{"formula": "LaPt5Si2", "sg": "Immm, orthorhombic", "xc": "r2SCAN", "plasma frequency ωp [eV]": 3.52, "r.m.s. Fermi speed [×10⁵ m/s]": 4.53, "electrical resistivity times electron MFP [×10⁻¹⁶ Ω m²]": 20.0, "lowest plasma frequency ωp [eV]": 3.28, "largest principal plasma frequency [eV]": 3.93, "ρ × λ (best axis) [×10⁻¹⁶ Ω m²]": 15.7}
{"formula": "KFeZrS3", "sg": "Cmcm, orthorhombic", "xc": "r2SCAN", "plasma frequency ωp [eV]": 1.01, "r.m.s. Fermi speed [×10⁵ m/s]": 1.96, "electrical resistivity times electron MFP [×10⁻¹⁶ Ω m²]": 113, "lowest plasma frequency ωp [eV]": 0.12, "largest principal plasma frequency [eV]": 1.42, "ρ × λ (best axis) [×10⁻¹⁶ Ω m²]": 62.9}
{"formula": "Y2CoPt4Ge3", "sg": "P-4m2, tetragonal", "xc": "r2SCAN", "plasma frequency ωp [eV]": 4.06, "r.m.s. Fermi speed [×10⁵ m/s]": 4.69, "electrical resistivity times electron MFP [×10⁻¹⁶ Ω m²]": 14.7, "lowest plasma frequency ωp [eV]": 2.90, "largest principal plasma frequency [eV]": 4.52, "ρ × λ (best axis) [×10⁻¹⁶ Ω m²]": 11.6}
{"formula": "YPd4Au3O12", "sg": "Im-3, cubic", "xc": "r2SCAN", "plasma frequency ωp [eV]": 3.29, "r.m.s. Fermi speed [×10⁵ m/s]": 3.31, "electrical resistivity times electron MFP [×10⁻¹⁶ Ω m²]": 15.7}
{"formula": "CaCoRuP2", "sg": "I-4m2", "xc": "r2SCAN", "plasma frequency ωp [eV]": 4.22, "r.m.s. Fermi speed [×10⁵ m/s]": 5.38, "electrical resistivity times electron MFP [×10⁻¹⁶ Ω m²]": 15.6, "lowest plasma frequency ωp [eV]": 4.17, "largest principal plasma frequency [eV]": 4.24, "ρ × λ (best axis) [×10⁻¹⁶ Ω m²]": 15.4}
{"formula": "YGaAl", "sg": "Pnma", "xc": "r2SCAN", "plasma frequency ωp [eV]": 3.37, "r.m.s. Fermi speed [×10⁵ m/s]": 4.00, "electrical resistivity times electron MFP [×10⁻¹⁶ Ω m²]": 18.4, "lowest plasma frequency ωp [eV]": 2.86, "largest principal plasma frequency [eV]": 3.88, "ρ × λ (best axis) [×10⁻¹⁶ Ω m²]": 13.0}
{"formula": "Pd3Sn", "sg": "Pmmn, orthorhombic", "xc": "r2SCAN", "plasma frequency ωp [eV]": 6.01, "r.m.s. Fermi speed [×10⁵ m/s]": 7.86, "electrical resistivity times electron MFP [×10⁻¹⁶ Ω m²]": 10.9, "lowest plasma frequency ωp [eV]": 5.18, "largest principal plasma frequency [eV]": 6.61, "ρ × λ (best axis) [×10⁻¹⁶ Ω m²]": 9.02}
{"formula": "La3Ir2Pd2Sn4", "sg": "Immm, orthorhombic", "xc": "r2SCAN", "plasma frequency ωp [eV]": 2.72, "r.m.s. Fermi speed [×10⁵ m/s]": 3.53, "electrical resistivity times electron MFP [×10⁻¹⁶ Ω m²]": 25.4, "lowest plasma frequency ωp [eV]": 2.29, "largest principal plasma frequency [eV]": 3.28, "ρ × λ (best axis) [×10⁻¹⁶ Ω m²]": 17.2}
{"formula": "Sr3Ir2Sb4", "sg": "C2/m, monoclinic", "xc": "r2SCAN+rVV10", "plasma frequency ωp [eV]": 2.44, "r.m.s. Fermi speed [×10⁵ m/s]": 4.03, "electrical resistivity times electron MFP [×10⁻¹⁶ Ω m²]": 35.7, "lowest plasma frequency ωp [eV]": 1.20, "largest principal plasma frequency [eV]": 3.22, "ρ × λ (best axis) [×10⁻¹⁶ Ω m²]": 20.5}
{"formula": "Sr2Mg16Al", "sg": "R3m, rhombohedral", "xc": "r2SCAN", "plasma frequency ωp [eV]": 3.32, "r.m.s. Fermi speed [×10⁵ m/s]": 5.08, "electrical resistivity times electron MFP [×10⁻¹⁶ Ω m²]": 24.6, "lowest plasma frequency ωp [eV]": 3.26, "largest principal plasma frequency [eV]": 3.42, "ρ × λ (best axis) [×10⁻¹⁶ Ω m²]": 22.1}
{"formula": "Zr3TaFe4", "sg": "P4/mmm, tetragonal", "xc": "r2SCAN", "plasma frequency ωp [eV]": 3.31, "r.m.s. Fermi speed [×10⁵ m/s]": 3.67, "electrical resistivity times electron MFP [×10⁻¹⁶ Ω m²]": 17.4, "lowest plasma frequency ωp [eV]": 3.08, "largest principal plasma frequency [eV]": 3.42, "ρ × λ (best axis) [×10⁻¹⁶ Ω m²]": 16.3}
{"formula": "Y3ReB7", "sg": "Cmcm, orthorhombic", "xc": "r2SCAN", "plasma frequency ωp [eV]": 1.79, "r.m.s. Fermi speed [×10⁵ m/s]": 2.16, "electrical resistivity times electron MFP [×10⁻¹⁶ Ω m²]": 36.9, "lowest plasma frequency ωp [eV]": 1.51, "largest principal plasma frequency [eV]": 2.20, "ρ × λ (best axis) [×10⁻¹⁶ Ω m²]": 25.8}
{"formula": "Ca2Pt2Sn", "sg": "Immm, orthorhombic", "xc": "r2SCAN", "plasma frequency ωp [eV]": 4.44, "r.m.s. Fermi speed [×10⁵ m/s]": 6.00, "electrical resistivity times electron MFP [×10⁻¹⁶ Ω m²]": 17.3, "lowest plasma frequency ωp [eV]": 2.56, "largest principal plasma frequency [eV]": 6.78, "ρ × λ (best axis) [×10⁻¹⁶ Ω m²]": 8.33}
{"formula": "AgZn4Ga5", "sg": "C2/m, monoclinic", "xc": "r2SCAN", "plasma frequency ωp [eV]": 7.34, "r.m.s. Fermi speed [×10⁵ m/s]": 10.8, "electrical resistivity times electron MFP [×10⁻¹⁶ Ω m²]": 10.7, "lowest plasma frequency ωp [eV]": 6.26, "largest principal plasma frequency [eV]": 8.93, "ρ × λ (best axis) [×10⁻¹⁶ Ω m²]": 7.80}
{"formula": "RbCd2F6", "sg": "P-31m, trigonal", "xc": "r2SCAN", "plasma frequency ωp [eV]": 0.36, "r.m.s. Fermi speed [×10⁵ m/s]": 0.47, "electrical resistivity times electron MFP [×10⁻¹⁶ Ω m²]": 196, "lowest plasma frequency ωp [eV]": 0.09, "largest principal plasma frequency [eV]": 0.44, "ρ × λ (best axis) [×10⁻¹⁶ Ω m²]": 135}
{"formula": "Ba2Ca4Rh", "sg": "I4/mmm, tetragonal", "xc": "r2SCAN", "plasma frequency ωp [eV]": 1.86, "r.m.s. Fermi speed [×10⁵ m/s]": 3.61, "electrical resistivity times electron MFP [×10⁻¹⁶ Ω m²]": 55.6, "lowest plasma frequency ωp [eV]": 1.68, "largest principal plasma frequency [eV]": 1.94, "ρ × λ (best axis) [×10⁻¹⁶ Ω m²]": 52.0}
{"formula": "Sc2Rh2Ga", "sg": "Immm, orthorhombic", "xc": "r2SCAN", "plasma frequency ωp [eV]": 4.00, "r.m.s. Fermi speed [×10⁵ m/s]": 4.47, "electrical resistivity times electron MFP [×10⁻¹⁶ Ω m²]": 15.2, "lowest plasma frequency ωp [eV]": 2.88, "largest principal plasma frequency [eV]": 5.37, "ρ × λ (best axis) [×10⁻¹⁶ Ω m²]": 9.42}
{"formula": "Y2CoAs", "sg": "Amm2, orthorhombic", "xc": "r2SCAN", "plasma frequency ωp [eV]": 2.02, "r.m.s. Fermi speed [×10⁵ m/s]": 2.97, "electrical resistivity times electron MFP [×10⁻¹⁶ Ω m²]": 37.9, "lowest plasma frequency ωp [eV]": 0.91, "largest principal plasma frequency [eV]": 2.93, "ρ × λ (best axis) [×10⁻¹⁶ Ω m²]": 18.9}
{"formula": "HfVTe4", "sg": "P2/m, monoclinic", "xc": "r2SCAN+rVV10", "plasma frequency ωp [eV]": 2.15, "r.m.s. Fermi speed [×10⁵ m/s]": 3.89, "electrical resistivity times electron MFP [×10⁻¹⁶ Ω m²]": 50.9, "lowest plasma frequency ωp [eV]": 1.01, "largest principal plasma frequency [eV]": 2.70, "ρ × λ (best axis) [×10⁻¹⁶ Ω m²]": 32.9}
{"formula": "Pd8SnAs2", "sg": "P-1, triclinic", "xc": "r2SCAN", "plasma frequency ωp [eV]": 3.64, "r.m.s. Fermi speed [×10⁵ m/s]": 4.79, "electrical resistivity times electron MFP [×10⁻¹⁶ Ω m²]": 19.1, "lowest plasma frequency ωp [eV]": 3.03, "largest principal plasma frequency [eV]": 4.06, "ρ × λ (best axis) [×10⁻¹⁶ Ω m²]": 16.6}
{"formula": "VW2Mo5", "sg": "I4/mmm", "xc": "r2SCAN", "plasma frequency ωp [eV]": 7.59, "r.m.s. Fermi speed [×10⁵ m/s]": 8.69, "electrical resistivity times electron MFP [×10⁻¹⁶ Ω m²]": 7.79, "lowest plasma frequency ωp [eV]": 7.59, "largest principal plasma frequency [eV]": 7.61, "ρ × λ (best axis) [×10⁻¹⁶ Ω m²]": 7.77}
{"formula": "Sc6NiRh5", "sg": "Immm", "xc": "r2SCAN", "plasma frequency ωp [eV]": 4.42, "r.m.s. Fermi speed [×10⁵ m/s]": 4.93, "electrical resistivity times electron MFP [×10⁻¹⁶ Ω m²]": 13.4, "lowest plasma frequency ωp [eV]": 3.62, "largest principal plasma frequency [eV]": 4.80, "ρ × λ (best axis) [×10⁻¹⁶ Ω m²]": 11.8}
{"formula": "Zr2IrGa2", "sg": "P4/mnc, tetragonal", "xc": "r2SCAN", "plasma frequency ωp [eV]": 1.46, "r.m.s. Fermi speed [×10⁵ m/s]": 2.95, "electrical resistivity times electron MFP [×10⁻¹⁶ Ω m²]": 77.9, "lowest plasma frequency ωp [eV]": 1.32, "largest principal plasma frequency [eV]": 1.71, "ρ × λ (best axis) [×10⁻¹⁶ Ω m²]": 65.1}
{"formula": "CaPt5Sb", "sg": "R-3, rhombohedral", "xc": "r2SCAN", "plasma frequency ωp [eV]": 2.36, "r.m.s. Fermi speed [×10⁵ m/s]": 2.23, "electrical resistivity times electron MFP [×10⁻¹⁶ Ω m²]": 23.1, "lowest plasma frequency ωp [eV]": 2.35, "largest principal plasma frequency [eV]": 2.38, "ρ × λ (best axis) [×10⁻¹⁶ Ω m²]": 22.2}
{"formula": "Ca2Cu", "sg": "Pnma, orthorhombic", "xc": "r2SCAN+rVV10", "plasma frequency ωp [eV]": 3.43, "r.m.s. Fermi speed [×10⁵ m/s]": 4.50, "electrical resistivity times electron MFP [×10⁻¹⁶ Ω m²]": 20.2, "lowest plasma frequency ωp [eV]": 3.21, "largest principal plasma frequency [eV]": 3.54, "ρ × λ (best axis) [×10⁻¹⁶ Ω m²]": 18.2}
{"formula": "FePd6Zn5", "sg": "C2/m, monoclinic", "xc": "r2SCAN", "plasma frequency ωp [eV]": 3.55, "r.m.s. Fermi speed [×10⁵ m/s]": 5.10, "electrical resistivity times electron MFP [×10⁻¹⁶ Ω m²]": 22.4, "lowest plasma frequency ωp [eV]": 2.62, "largest principal plasma frequency [eV]": 4.72, "ρ × λ (best axis) [×10⁻¹⁶ Ω m²]": 13.8}
{"formula": "YRu2GeSi", "sg": "I4mm, tetragonal", "xc": "r2SCAN", "plasma frequency ωp [eV]": 4.50, "r.m.s. Fermi speed [×10⁵ m/s]": 5.67, "electrical resistivity times electron MFP [×10⁻¹⁶ Ω m²]": 14.3, "lowest plasma frequency ωp [eV]": 3.98, "largest principal plasma frequency [eV]": 5.39, "ρ × λ (best axis) [×10⁻¹⁶ Ω m²]": 10.4}
{"formula": "Fe3Ni12Ru", "sg": "P4/mmm, tetragonal", "xc": "r2SCAN", "plasma frequency ωp [eV]": 5.60, "r.m.s. Fermi speed [×10⁵ m/s]": 4.37, "electrical resistivity times electron MFP [×10⁻¹⁶ Ω m²]": 9.35, "lowest plasma frequency ωp [eV]": 5.40, "largest principal plasma frequency [eV]": 5.70, "ρ × λ (best axis) [×10⁻¹⁶ Ω m²]": 8.86}
{"formula": "VRu6Ga5", "sg": "Immm, orthorhombic", "xc": "r2SCAN", "plasma frequency ωp [eV]": 3.90, "r.m.s. Fermi speed [×10⁵ m/s]": 3.42, "electrical resistivity times electron MFP [×10⁻¹⁶ Ω m²]": 13.0, "lowest plasma frequency ωp [eV]": 3.02, "largest principal plasma frequency [eV]": 4.44, "ρ × λ (best axis) [×10⁻¹⁶ Ω m²]": 11.2}
{"formula": "TbCo9Si2", "sg": "I4_1/amd, tetragonal", "xc": "r2SCAN", "plasma frequency ωp [eV]": 2.42, "r.m.s. Fermi speed [×10⁵ m/s]": 1.96, "electrical resistivity times electron MFP [×10⁻¹⁶ Ω m²]": 22.1, "lowest plasma frequency ωp [eV]": 2.41, "largest principal plasma frequency [eV]": 2.44, "ρ × λ (best axis) [×10⁻¹⁶ Ω m²]": 21.8}
{"formula": "Hf3Co4P4", "sg": "Immm, orthorhombic", "xc": "r2SCAN", "plasma frequency ωp [eV]": 1.76, "r.m.s. Fermi speed [×10⁵ m/s]": 2.62, "electrical resistivity times electron MFP [×10⁻¹⁶ Ω m²]": 46.5, "lowest plasma frequency ωp [eV]": 1.23, "largest principal plasma frequency [eV]": 2.13, "ρ × λ (best axis) [×10⁻¹⁶ Ω m²]": 32.7}
{"formula": "BaIn4Ga2", "sg": "Cmmm, orthorhombic", "xc": "r2SCAN", "plasma frequency ωp [eV]": 5.32, "r.m.s. Fermi speed [×10⁵ m/s]": 8.42, "electrical resistivity times electron MFP [×10⁻¹⁶ Ω m²]": 15.9, "lowest plasma frequency ωp [eV]": 4.91, "largest principal plasma frequency [eV]": 5.74, "ρ × λ (best axis) [×10⁻¹⁶ Ω m²]": 14.4}